Simulation summary

Within r²SCAN, Re2CrMn3 (No. 166) is found to have a softest optical mode frequency at q = 0 (negative if unstable) of 95.25 cm⁻¹.

AuZrP2 (No. 129) (at the lattice parameters of CuZrP2) was studied in GGA-PBEsol, where its DOS within ~0.2 eV of E_F equals 0.349 states/eV per atom.

Within r2SCAN+D3(BJ), MgCdPb2O4 (No. 25) (at the lattice parameters of MgCdSn2O4) is found to have a m_h* (harmonic average over directions) of 0.895 m₀ and a median photon energy hν for optical transitions of 4.456 eV.

Within RPA@r2SCAN, Ta2NbSiC4 (No. 156) is found to have a formation energy from the elements of 0.03 eV/atom.